Computed values

compound & symmetry & case & theory & remark & result \\
\hline
TaS2 (tantalum disulphide) & R-3m, No. 166 & Ag_Ta, 1/8 substitution & GAM & - & N(E) within ~0.4 eV of E_F 0.466 states/eV per atom \\
LuLi3Ag2 & C2/m, No. 12 & - & r2SCAN meta-GGA & - & N(E) within ~0.4 eV of E_F 0.497 states/eV per atom \\
Pd7Au & Fm-3m & Zn substituting for Pd (next to 2 Au and 10 Pd), 1 in 28 & HSE06 hybrid DFT & - & N(E) within ~0.4 eV of E_F 0.967 states/eV per atom \\
VCoSi & P-62m, No. 189 & neutral vanadium-on-Co antisite defect, supercell size: 27 atoms & r2SCAN meta-GGA & doubtful & N(E) within ~0.4 eV of E_F 0.673 states/eV per atom; spin polarization around the Fermi energy 24.42 %; M_tot per cell 11.51 μB; largest on-site spin moment 1.132 μB \\
Ba3FeTa2O9 & P-3m1, No. 164 & neutral V_O (next to 1 Fe and 1 Ta), supercell size: 30 atoms & BEEF-vdW & - & N(E) within ~0.4 eV of E_F 0.227 states/eV per atom; spin polarization around the Fermi energy -83.37 %; M_tot per cell 6.007 μB; largest on-site spin moment 3.522 μB \\
Ge8Si5C3 & Cm & - & r²SCAN+SOC & - & N(E) within ~0.4 eV of E_F 0.094 states/eV per atom \\
Hf3Zr3ZnBi2 & P31m, No. 157 & neutral Bi_Zr, supercell size: 27 atoms & r²SCAN+SOC & - & N(E) within ~0.4 eV of E_F 0.629 states/eV per atom \\
YPd7 & Fm-3m, No. 225 & neutral V_Y, supercell size: 32 atoms & DFT (PBEsol) & doubtful & N(E) within ~0.4 eV of E_F 1.187 states/eV per atom \\
spinel Mg2VO4 & - & C_O, 1/16 substitution & DFT (PBEsol) & - & N(E) within ~0.4 eV of E_F 0.278 states/eV per atom; spin polarization around the Fermi energy 92.12 %; M_tot per cell 2 μB; largest on-site spin moment 0.650 μB \\
Hf3CrAl2C2 & P3m1, No. 156 & neutral V_Al (12-fold site), supercell size: 32 atoms & mBEEF & - & N(E) within ~0.4 eV of E_F 0.373 states/eV per atom; spin polarization around the Fermi energy -12.68 %; M_tot per cell 7.176 μB; largest on-site spin moment 2.469 μB \\
BaSrZn2 & R3m, No. 160 & - & DFT (PBEsol) & - & N(E) within ~0.4 eV of E_F 0.955 states/eV per atom \\
Sn2Te3 & R-3m, No. 166 & neutral B_i, supercell size: 35 atoms & BEEF-vdW & - & N(E) within ~0.4 eV of E_F 0.482 states/eV per atom \\
Nb3W4 & R3, No. 146 & neutral V_W (site 2 of 2), supercell size: 35 atoms & r²SCAN+D3(BJ) & - & N(E) within ~0.4 eV of E_F 0.660 states/eV per atom \\
Ti2InN & R3m, No. 160 & C_N, 1/7 substitution & DFT-LDA & doubtful: the average over energy may be far from the value at the Fermi level itself, and can even change the other way & N(E) within ~0.4 eV of E_F 0.534 states/eV per atom \\
Pt4Cu3 & R3, No. 146 & - & DFT (PBEsol) & - & N(E) within ~0.4 eV of E_F 0.792 states/eV per atom \\
La2AsSb & R-3m, No. 166 & P_As, 1/7 substitution & N12-SX & doubtful: the average over energy may be far from the value at the Fermi level itself, and can even change the other way & N(E) within ~0.4 eV of E_F 0.104 states/eV per atom \\
Sr2ScTiO6 & Fm-3m, No. 225 & - & DFT (PBEsol) & - & N(E) within ~0.4 eV of E_F 0.547 states/eV per atom; modulus of rigidity (Hill average) 86.26 GPa; Young's modulus E in the Hill approximation 218.6 GPa; C11 312.4 GPa; C12 78.21 GPa; C44 70.19 GPa \\
HfZr2TaS8 & C2/m, No. 12 & - & rVV10 & - & N(E) within ~0.4 eV of E_F 0.312 states/eV per atom \\
Ca2Pt3AgGe4 & P-4m2, No. 115 & - & DFT (PBEsol) & - & N(E) within ~0.4 eV of E_F 0.448 states/eV per atom \\
Ni2ZnAl2 & P-3m1, No. 164 & neutral V_Ni, supercell size: 30 atoms & r2SCAN meta-GGA & - & N(E) within ~0.4 eV of E_F 0.399 states/eV per atom \\
Ca6Ti11SbO24 & Cm, No. 8 & - & DFT (PBEsol) & - & N(E) within ~0.4 eV of E_F 0.406 states/eV per atom \\
GdPt2Si2 & P4/nmm, No. 129 & Co_Pt (5-fold site), 25% Co doping & r2SCAN meta-GGA & - & N(E) within ~0.4 eV of E_F 0.500 states/eV per atom; spin polarization around the Fermi energy -2.27 %; M_tot per cell 14.51 μB; largest on-site spin moment 7.116 μB \\
YB4 (yttrium tetraboride) & P4/mbm, No. 127 & Cl_B (site 2 of 3), 1/32 substitution & r2SCAN meta-GGA & - & N(E) within ~0.4 eV of E_F 0.152 states/eV per atom \\
Ti2AlN & P63/mmc, No. 194 & Rh_Al, 12.5% Rh doping & HSE06 hybrid DFT & - & N(E) within ~0.4 eV of E_F 0.313 states/eV per atom \\
Au4Zn3In & P4/mmm, No. 123 & neutral V_Au, supercell size: 32 atoms & r²SCAN+SOC & - & N(E) within ~0.4 eV of E_F 0.267 states/eV per atom \\
Ba4ZnIn2 & I4/mmm, No. 139 & Pb_In, 1/8 substitution & HSE12s & - & N(E) within ~0.4 eV of E_F 0.821 states/eV per atom \\
L21 MnCo2Al & - & Be_Co, 1/16 substitution & r2SCAN meta-GGA & - & N(E) within ~0.4 eV of E_F 0.558 states/eV per atom; spin polarization around the Fermi energy 25.85 %; M_tot per cell 35.31 μB; largest on-site spin moment 3.033 μB \\
Ti4As3 & I-43d, No. 220 & neutral As_Ti, supercell size: 28 atoms & HISS & - & N(E) within ~0.4 eV of E_F 0.461 states/eV per atom \\
Pt5Pd2Zn & I4/mmm, No. 139 & Au_Pt (next to 8 Pt and 4 Zn), 1/25 substitution & r²SCAN+SOC & - & N(E) within ~0.4 eV of E_F 0.943 states/eV per atom \\
MgCu2 & P63/mmc, No. 194 & Mn_Mg, 1/12 substitution & r²SCAN+rVV10 & - & N(E) within ~0.4 eV of E_F 0.371 states/eV per atom; spin polarization around the Fermi energy -4.17 %; M_tot per cell 4.501 μB; largest on-site spin moment 4.322 μB \\
Nb4C2SiSn & P-6m2 & neutral Si-on-Sn antisite, 32-atom cell & r²SCAN+SOC & - & N(E) within ~0.4 eV of E_F 0.445 states/eV per atom \\
SrNbO3 & R-3c, No. 167 & - & HSE06 hybrid DFT & doubtful & N(E) within ~0.4 eV of E_F 0.258 states/eV per atom \\